| Formula | Space group | Case | Method | Remark | Surface energy γ [J/m²] |
|---|---|---|---|---|---|
| Zr2Nb2C3 | C2/m | (101) surface | DFT (r2SCAN) | - | 2.1 |
| ordered CdSiAs1.5P0.5(210) | C2, monoclinic | - | DFT (r2SCAN) | - | 0.7 |
| gittinsite (CaZrSi2O7) | - | (11-1) slab | DFT (r2SCAN) | - | 1.5 |
| AlI3(110) | C2/m, monoclinic | - | DFT (r2SCAN) | - | 0.0 |
| V7W2Mo2(132) | C2/m, monoclinic | - | DFT (r2SCAN) | - | 3.0 |
| CuAl2-type Cr2B(321) | - | treated as non-magnetic | DFT (r2SCAN) | - | 3.9 |
| HfZrSb | Pnma | (210) surface | DFT (r2SCAN) | - | 1.4 |
| Sr2Ca2As2O | I4/mmm | (001) surface | DFT (r2SCAN) | - | 0.5 |
| BaCaTe4 | P4/nbm | (102) surface | DFT (r2SCAN) | - | 0.4 |
| Ti2Mn3Ge | P63/mmc | (10-12) surface | DFT (r2SCAN) | - | 2.0 |
| Ni7As(211) | Fm-3m, cubic | - | DFT (r2SCAN) | - | 2.0 |
| C18H5BO2NSClF10(111) | P-1, triclinic | - | r²SCAN+rVV10 | - | 0.1 |
| Pb2TeO5 | C2/c | (110) surface | r²SCAN+rVV10 | - | 0.6 |
| Ti2Cu3(001) | P4/nmm, tetragonal | - | DFT-PBEsol | - | 2.3 |
| C4N4S3(130) | P2_1/m, monoclinic | - | r²SCAN+rVV10 | - | 0.2 |
| BiSe2(001) | C2/m, monoclinic | - | r²SCAN+rVV10 | - | 0.3 |
| AlB2-type ScB2 | P6/mmm | (10-12) surface | DFT (r2SCAN) | - | 3.1 |
| TaReSi(231) | Ima2, orthorhombic | - | DFT (r2SCAN) | - | 2.3 |
| CaLa2Se4(100) | I-42d, tetragonal | a different cut | DFT (r2SCAN) | may be polar | 0.9 |
| Ti3S4 | C2/m | (20-1) surface | DFT (r2SCAN) | - | 0.4 |
| LiMnH3(111) | Pmmn, orthorhombic | - | DFT (r2SCAN) | - | 0.5 |
| Ag2MnF6(01-12) | P-3, trigonal | - | r²SCAN+U | - | 0.3 |
| Co9Ge4B2(110) | I-42m, tetragonal | - | DFT (r2SCAN) | - | 1.6 |
| Sr2PbO4-type Cd2SnO4(101) | - | - | r²SCAN+rVV10 | - | 1.4 |
| BeGeP2(116) | I-42d, tetragonal | - | DFT (r2SCAN) | - | 1.2 |
| HfNb2Mo | Immm | (001) surface | DFT (r2SCAN) | - | 2.4 |
| HfTa3Ga2(100) | Fmm2, orthorhombic | - | DFT (r2SCAN) | - | 2.6 |
| Cd3MnTe4 | Pmm2 | (010) surface | r²SCAN+rVV10 | - | 0.4 |
| CoIn2(011) | Fddd, orthorhombic | treated as non-magnetic | DFT-PBEsol | - | 0.9 |
| cubic NaWO3(310) | - | - | DFT (r2SCAN) | - | 1.2 |
| Y2MnRu3(10-11) | P6_3/mmc, hexagonal | - | DFT (r2SCAN) | - | 1.8 |
| ZrPdSn(331) | F-43m, cubic | - | DFT (r2SCAN) | may be polar | 1.9 |